Computed values

compound, symmetry, system, functional, root-mean-square displacement of B along one axis at 298 K by r2SCAN [Å]
cristobalite-type BPO4, I-4, element: B, "r2SCAN, harmonic", 0.069